Computed values

A neutral Se monovacancy (VSe) in BeSe (space group P6_3mc, hexagonal) (under -3% of biaxial strain in the (0001) plane, 36-atom cell) was studied in PBEsol, where its mean radial displacement of the defect's first coordination shell (positive outward) equals -0.254 angstrom and its maximum host-atom displacement equals 0.298 angstrom. The (010) face of ordered AlAs0.75Sb0.25 (space group Cm, monoclinic) (6.2 Å film) was studied in MACE-MPA-0+D3(BJ) (machine-learned potential), where its surface energy equals 0.81 J/m2. Within PBEsol, TaNb2N3 (space group R32, rhombohedral) is found to have an E_f of -1.36 eV atom⁻¹. The (010) face of ordered PbS0.2Se0.8 (space group Immm, orthorhombic) (12.4 Å film) was studied in PBEsol, where its valence band maximum below the vacuum level equals 4.55 eV. ordered LiSe0.25S0.75 (space group P3m1, trigonal) was studied in LDA, where its electron effective mass m* equals 0.42 m₀. The (110) face of CsRbFCl (space group P4mm, tetragonal) (9.5 Å film) was studied in SevenNet-l3i5+D3(BJ) (machine-learned potential), where its surface energy equals 0.18 J/m2. MgAg2La (space group Fm-3m, cubic) was studied in PET-OMAD-S (machine-learned potential) (remark: doubtful: the cell and its end members may not have kept one structure), where its enthalpy of mixing ΔH_mix from the Fm-3m end members Mg3La and Ag3La equals -115.7 meV per atom. Within PET-OMAD-S (machine-learned potential), LiGaS2 (space group P-3m1, trigonal) is found to have an incompressibility of 66 GPa. Within PBEsol, a neutral native N interstitial (N_i) in GeSi2N4 (space group P2_1/m, monoclinic) (28-atom cell) is found to have a maximum host-atom displacement of 1.506 angstrom. LiAlSi (space group P4/nmm, tetragonal) was studied in RPBE+D3, where its density of states N(E) averaged over approximately EF ± 0.2 eV equals 0.163 states/eV per atom. A thin film exposing the (100) face of CaBGeP (about 8 Å thick (on the ordered crystal's own axes), with Si for the outermost Ge) was studied in PBEsol, where its nearest-neighbor distance averaged over all atoms equals 2.176 angstrom, its geometric thickness (center to center of the outermost atoms) equals 6.380 angstrom and its substituent–host NN distance in the slab equals 2.141 angstrom. CeHfO4 (space group P4/mmm, tetragonal) was studied in PBE, where its mean atomic volume equals 12.2 Å³ per atom.